First-principles data

cesium iron molybdenum oxide (CsFeMo2O8) in No. 147 by r²SCAN+U => electron effective mass 4.20 electron masses
C6H5AgN2S in P212121 by r²SCAN+rVV10 => electron effective mass 9.50 electron masses